DFT results

Calculations on rhombohedral Co4Ga3Ge (space group R-3m, rhombohedral) with PBEsol yield a lowest zone-center optical phonon frequency (negative if imaginary) of 102.8 cm-1.
With M08-SO, we obtain for Mg2CdZnTe4 (space group I-42m) (+1% biaxial strain in the (001) plane) a calculated energy band gap of 3.53 eV.
With LDA, we obtain for tetragonal ordered Cd0.2Hg0.8Se (space group I-4, tetragonal) a G_VRH of 14.60 GPa, a Hill-averaged Young's modulus of 40.94 GPa, an elastic modulus C11 of 85.43 GPa, an elastic modulus C12 of 59.42 GPa, an elastic modulus C13 of 64.56 GPa and an elastic modulus C33 of 78.27 GPa.
With r2SCAN, we obtain for trigonal CsRbPdC2 (space group P3m1, trigonal) an elastic modulus C33 of 215.4 GPa, an elastic modulus C44 of 4.33 GPa and a νH of 0.329.